{"formula": "Zn at the (101̄3)[12̄10] symmetric tilt grain boundary of hcp Ru", "case": "1 solute atom per 0.67 nm²", "xc": "DFT (PBEsol)", "remark": "the same calculation in r2SCAN missed its lab check", "ΔE_seg for the most stable segregation site, bulk Ru substitutional reference (negative = attractive) [eV]": -0.67}